Calculations on an O atom (bonded to C, and to Si of the surface) of intact adsorbed HCOOH on dehydrated amorphous SiO<sub>2</sub> with strained, exposed Si sites and 1.4 free OH/nm² (coverage 0.69 per nm²) with PBEsol ΔSCF on r2SCAN+rVV10 geometries (remark: not checked against measurements; one small patch, and a learned potential made the glass; the surface is metastable, as it has a lower form; at best metastable, as a reacted form is lower; less sure, as electrons probably drifted into a level that the hole pulls down) yield an O 1s binding energy shift relative to O bonded to C in gas-phase HCOOH of 1.95 eV.
With ωB97M-V/SMD//B3LYP-D4, we obtain for the aqueous cleavage of the Si-Sb bond of SiH2(OH)-SbH2 (a cluster model of antimony-doped silicon) by OH⁻ (3 further explicit waters, etchant at 1 mol/L, associative path) (remark: this method missed its lab check) a G<sub>rel</sub> of the reactant complex (RC) at 25 °C, with the infinitely separated reactants set to zero of -11.3 kJ/mol, an activation free energy from the separated reactants to the first transition state (Si–O bond formation) at 25 °C of 40.8 kJ/mol, a ΔG of the first intermediate (adduct) vs. separated reactants at 25 °C of -3.8 kJ/mol, a Gibbs free energy change at 25 °C from the separated reactants to the second intermediate, with the bond broken and a new group bonded to the central atom of -54.1 kJ/mol, a G(TS3, H transfer) − G(isolated reactants) at 25 °C of -19.2 kJ/mol and a relative free energy of the product complex (PC) at 25 °C, with the sum of the isolated reactants set to zero of -81.3 kJ/mol.
With r2SCAN+rVV10, we obtain for a short-circuited metal-ferroelectric-metal capacitor with (001)-oriented Pca21 Hf<sub>0.5</sub>Zr<sub>0.5</sub>O<sub>2</sub> and CoAl(110) electrodes (8 cation planes thick, ordered alloy, CsCl-type CoAl strained to fit the film, abrupt single-domain model, polarization counted from cubic fluorite, at the interface that the polarization points toward) (remark: not checked against measurements; the electrode is strained by up to 6.9%; the film reconstructed here) an areal density of contacts between oxygen in the film and aluminum in the electrode of 2.5 per nm², a d<sub>min</sub>(O_film–Al_electrode) of 1.92 Å, an average O(film)–Al(electrode) contact distance of 1.93 Å, an areal density of contacts between oxygen in the film and cobalt in the electrode of 5.0 per nm², a d<sub>min</sub>(O_film–Co_electrode) of 2.02 Å and an average O(film)–Co(electrode) contact distance of 2.03 Å.
Calculations on gaseous GaHCl2 (name: dichlorohydridogallium) with ωB97M-V without VV10//ωB97X-D3(BJ) yield a μ of 1.80 D.
With ωB97M-V//ωB97X-D3(BJ), we obtain for gaseous IrH3 (name: iridium trihydride) (remark: not checked against measurements) an adiabatic ionization energy (AIE) of 8.84 eV, a vertical electron affinity of 0.35 eV, an EA (adiabatic) of 0.96 eV and a vertical electron detachment energy of the anion of 2.26 eV.
With HSE06 (partly with r2SCAN force constants) + T-matrix and Boltzmann transport, we obtain for Au on C's site in 4H-SiC [P63mc] (4H polytype, hexagonal (h) C site, charge +3, no free-carrier scattering, 1e20 defects/cm³, averaged over directions) (remark: the same calculation in r2SCAN missed its lab check on dopants that give free carriers; the defect's scattering is probably a little low; from a small supercell, whose images affect the defect strongly) a lattice thermal conductivity reduction at 300 K of 72 % and an increase in thermal resistivity at 300 K of 5.4 m K/kW.
With r2SCAN+rVV10//rev-vdW-DF2, we obtain for the loss of one H atom from adsorbed CH<sub>2</sub>C(O)O to the Ru(10-11) surface, leaving CHC(O)O* and H* (remark: the same calculation in rev-vdW-DF2 missed its lab check) an activation barrier relative to the adsorbed reactant of 0.81 eV.
With PBE0-D3(BJ)/SMD//B3LYP-D4 with no outer waters, we obtain for the aqueous conversion of [Cu(HO2)(H2O)4]⁺ (square pyramidal, doublet, ligand bound by 1 O, protonated at O) to [Cu(HO2)(H2O)3]⁺ (square planar, doublet, ligand bound by 1 O, protonated at O) (balanced by liquid water; ligand, in any protonation state: peroxide) (remark: not checked against measurements) a standard Gibbs free energy change at 25 °C of 4.7 kJ/mol.
With rev-vdW-DF2//r2SCAN+rVV10, we obtain for the reaction SnCl4 → SnCl3* + Cl* (opening one of the surface's Si-Si bonds) on Si(100)-(2×1) with two Cl per dimer, one on each dimer atom (1.18 nm² cell) (remark: not checked against measurements) an energy of the adsorbed products relative to the separated reactants of 1.18 eV.
Calculations on aqueous-phase [LaF(OH)(H<sub>2</sub>O)<sub>6</sub>]+ (distorted dodecahedral, singlet) with B3LYP-D4/C-PCM with no outer waters yield a bond distance d(O–H) for the H with the most positive atomic charge of 0.970 Å, a zero-point energy of 402.9 kJ/mol and a lanthanum coordination number (CN) of 8.
With r2SCAN + T-matrix and Boltzmann transport, we obtain for an As-on-Ge substitution in tetragonal GeO<sub>2</sub> (charge +1, no free-carrier scattering, 1e20 defects/cm³, 300 K, relaxation-time approximation) (remark: this method missed its lab check on dopants that give free carriers; the defect's scattering is probably a little low; the change in the bonds probably reaches beyond the atoms calculated) a phonon frequency at 50% thermal conductivity accumulation of 4.0 THz and a phonon MFP at 50% thermal conductivity accumulation of 73 nm.
With LC-ωPBE-D3(BJ)/SMD//B3LYP-D4, we obtain for the H<sub>2</sub>O + Si(GeH<sub>3</sub>)<sub>2</sub>(OSiH<sub>3</sub>)<sub>2</sub> reaction yielding Si(OH)(GeH<sub>3</sub>)(OSiH<sub>3</sub>)<sub>2</sub> + GeH<sub>4</sub> in water (undissociated molecules at 1 mol/L in pure water, no explicit solvent) (remark: checked against only a few measurements) a reaction free energy at 25 °C of -101.3 kJ/mol.
With r2SCAN+rVV10, we obtain for SiPh(OMe)3 adsorbed on hydroxylated monoclinic HfO2(-111), with 2.3 terminal OH and 2.3 bridging OH per nm² (coverage 0.76 per nm², intact) a minimum O-Hf distance between adsorbate O and surface Hf of 2.18 Å, a minimum Si-O distance between adsorbate Si and surface O of 1.92 Å, a largest change in Si–O bond distance upon adsorption of 0.108 Å, a largest change in C–O bond distance upon adsorption of 0.021 Å and a largest change in Si–C bond distance upon adsorption of 0.012 Å.
With CCSD(T)//ωB97X-D3(BJ), we obtain for the gas-phase dissociative electron attachment e⁻ + COF2 → FCO⁻ (much stretched) + F (remark: not checked against measurements) a thermochemical threshold at 0 K of 2.81 eV.
With scalar-relativistic Hartree-Fock, we obtain for an isolated pair of neutral K and Mn atoms (lowest electronic state found, relative to the separate atoms) (remark: not checked against measurements) a potential energy of interaction with the atoms 1.1 Å apart of 56.58 eV, a potential energy of interaction with the atoms 1.2 Å apart of 40.58 eV, a potential energy of interaction with the atoms 1.3 Å apart of 29.31 eV, a potential energy of interaction with the atoms 1.4 Å apart of 21.61 eV, a potential energy of interaction with the atoms 1.5 Å apart of 16.26 eV and a potential energy of interaction with the atoms 1.6 Å apart of 12.52 eV.
With r2SCAN+rVV10, we obtain for pseudomorphic Mg/MgO(100) with a clean substrate surface (3 monolayers) a WF of 3.76 eV, a shortest distance between the first layer and substrate O atoms of 2.32 Å and an abs(m<sub>s</sub>) per atom in the topmost layer, Hirshfeld partitioning of 0.00 Bohr magnetons.
Calculations on an O atom (neighbours Ga at 1.80 Å (which has 4 O), Ga at 1.82 Å (5 O), Ga at 2.26 Å (5 O); 2.73 Å from the defect) at interstitial H (charge -1; as H on metal; nearest metals Ga at 1.7 Å, Ga at 2.0 Å, Ga at 2.2 Å, Ga at 2.7 Å and Ga at 2.9 Å) in amorphous Ga-Zn-O with Ga:Zn = 5:1 with HSE06 on r2SCAN geometries (remark: such values missed their lab check; a learned potential made the glass; usually not the lowest form at this charge) yield a C_Q(¹⁷O) of 5.89 MHz and an electric-field-gradient (EFG) asymmetry η of 0.42.
With HSE06 on r2SCAN geometries, we obtain for a Ga atom (bonded to 4 O; 2.60 Å from the defect) at interstitial H (charge +1; as a hydroxyl; nearest metals Ga at 2.4 Å, Ga at 2.6 Å, In at 2.8 Å, Zn at 3.1 Å and In at 3.3 Å) in amorphous In-Ga-Zn oxide (In:Ga:Zn = 1:1:2) (remark: such values missed their lab check; a learned potential made the glass) a NQCC C_Q for Ga-71 of -20.0 MHz.
With ωB97X-D3(BJ), we obtain for the gas-phase abstraction SiH2Cl2 + O → SiHCl2 + OH a reaction entropy change ΔS at 298 K and a pressure of 1 bar of 32.3 J/(mol K) and a zero-point energy difference (products minus reactants) of -2.9 kJ/mol.
With HSE06 hybrid DFT, we obtain for an O atom (bonded to 1 Si at 1.66 Å and 1 Hf at 1.99 Å with an angle of 130°; 2.7 Å from the defect's centre; 2.6 Å into the amorphous SiO2 from the SiO2/HfO2 interface nearest the channel's lower face) at an O vacancy (charge 0; 2.2 Å into the amorphous SiO2 from the Si/SiO2 interface at the channel's lower face) in a stack of HfO<sub>2</sub>/SiO<sub>2</sub> gate stack on Si(001) (remark: one small model of the interface) an IAO partial charge on O in the ground state of -0.85 e.
With PBE0-D3(BJ)//ωB97X-D3(BJ), we obtain for H⁻ formation from gaseous TiHCl by electron-induced ion-pair dissociation, leaving TiCl⁺ (remark: not checked against measurements) a thermochemical threshold at 0 K of 9.12 eV.
Calculations on butanal adsorbed on model native oxide of Cu: Cu<sub>2</sub>O(100), bridging OH coverage 5.6 per nm² (1.43 nm² cell) with transition-state theory on optB88-vdW//r2SCAN+rVV10 (remark: not checked against measurements) yield an activation energy for molecular desorption from the Arrhenius equation at 250 °C of 0.65 eV, a log10[k<sub>des</sub>,mol (s⁻¹)] at 150 °C of 9.0, a log10[k<sub>des</sub>,mol (s⁻¹)] at 250 °C of 10.5, a log10[k<sub>des</sub>,mol (s⁻¹)] at 350 °C of 11.5 and a log10[k<sub>des</sub>,mol (s⁻¹)] at 450 °C of 12.2.
Calculations on a Sb-on-B substitution in Al<sub>7</sub>BN<sub>8</sub> [Cm] (an ordered alloy) with r2SCAN with HSE06 band edges (remark: a charge may not be stable; the host's gap may be too narrow) yield a (2+/+) CTL above the VBM of 2.69 eV, a (2+/+) CTL below the CBM of 2.40 eV, a (+/0) CTL above the VBM of 2.74 eV and a donor ionization energy (+/0) of 2.34 eV.
With ωB97X-D3(BJ), we obtain for gaseous BCl3(NHMe2)⁻ (doublet, in loosely held pieces, anion of: trichloro(dimethylamine)boron) (remark: the ion is at best metastable) a d<sub>min</sub>(B–Cl) of 1.845 Å and a boron–nitrogen distance of 3.345 Å.